DFT results

crystal & space group & functional & result \\
\hline
Ag$_7$MgSb$_2$Zn$_2$ & Cmmm, No. 65 & r2SCAN meta-GGA & shortest Ag–Ag bond length 2.75 Å; Ag–Zn nearest-neighbor distance 2.76 Å; Ag–Sb nearest-neighbor distance 2.84 Å; Mg–Ag nearest-neighbor distance 2.91 Å \\
Cs2NaTiOF5 & I4mm & r2SCAN meta-GGA & Ti–O nearest-neighbor distance 1.70 Å; Ti–F nearest-neighbor distance 1.95 Å; Na–F nearest-neighbor distance 2.37 Å; Cs–F nearest-neighbor distance 3.06 Å \\
Ag$_2$HgI$_2$S & Cmc2$_1$, No. 36 & r2SCAN+rVV10 & Hg–S nearest-neighbor distance 2.37 Å; Ag–S nearest-neighbor distance 2.55 Å; Ag–I nearest-neighbor distance 2.79 Å \\
Bi$_2$Pb$_4$Se$_5$Te$_2$ & R$\bar{3}$m, No. 166 & r2SCAN+rVV10 & Bi–Te nearest-neighbor distance 3.04 Å; Pb–Se nearest-neighbor distance 3.06 Å \\
KZnPd2F8 & P-1 & r2SCAN meta-GGA & Pd–F nearest-neighbor distance 1.92 Å; Zn–F nearest-neighbor distance 2.02 Å; K–F nearest-neighbor distance 2.58 Å \\
WC-type HfS & P-6m2 & r2SCAN meta-GGA & Hf–S nearest-neighbor distance 2.61 Å \\
CaF$_8$Li$_2$Np & C2, No. 5 & r2SCAN+U & Li–F nearest-neighbor distance 1.89 Å; Np–F nearest-neighbor distance 2.24 Å; Ca–F nearest-neighbor distance 2.32 Å \\
Ca$_3$Ni$_4$Sn$_2$ & C2/m, No. 12 & r2SCAN meta-GGA & shortest Ni–Ni bond length 2.50 Å; Ni–Sn nearest-neighbor distance 2.51 Å; Ca–Ni nearest-neighbor distance 2.84 Å \\